| crystal | symmetry | case | method | remark | result |
|---|---|---|---|---|---|
| LaTiCu2Ga | I-4m2, tetragonal | lattice parameters set to LaTiIr2Ga values | DFT-PBEsol | - | DOS near EF (about ±0.2 eV) 0.881 states/eV per atom; direction-averaged Drude plasma frequency 2.374 eV; ħω_p,ab 2.405 eV; ωp ∥ c 2.309 eV; orientationally averaged ρλ figure of merit 21.84 10⁻¹⁶ Ω m²; resistivity–mean free path product in the basal plane 21.25 10⁻¹⁶ Ω m² |
| Cu2In | Cmcm, orthorhombic | (001) biaxial strain, ε = +1% | PBEsol+D3(BJ) | - | DOS near EF (about ±0.2 eV) 0.273 states/eV per atom; strain energy per atom 1.148 meV atom⁻¹; avg. in-plane stress (+ = tension) 1.300 GPa |
| orthorhombic palladium monosilicide | - | under uniaxial strain of -3.6% in the [001] direction, other dimensions fixed | hybrid DFT (HSE06) | - | DOS near EF (about ±0.2 eV) 0.186 states/eV per atom; strain energy per atom 17.04 meV atom⁻¹; uniaxial stress (tension positive) -10.93 GPa |
| Zr2S | P63/mmc | -0.75% uniaxial strain along [0001] | WC | - | DOS near EF (about ±0.2 eV) 0.420 states/eV per atom |
| RaCu2Cl6 | Immm | - | DFT (r2SCAN) | doubtful: it relaxed to a cell whose proportions differ from the given one's by over 8% | DOS near EF (about ±0.2 eV) 0.327 states/eV per atom |
| HfZr2Se3Te3 | P3m1, trigonal | external pressure of 1.5 GPa | r2SCAN+D3(BJ) | - | DOS near EF (about ±0.2 eV) 0.192 states/eV per atom |
| PbSn | R-3m, rhombohedral | - | DFT-PBEsol | - | DOS near EF (about ±0.2 eV) 0.181 states/eV per atom |
| Hf2MoSiC4 | P3m1, trigonal | - | DFT (r2SCAN) | - | DOS near EF (about ±0.2 eV) 0.273 states/eV per atom |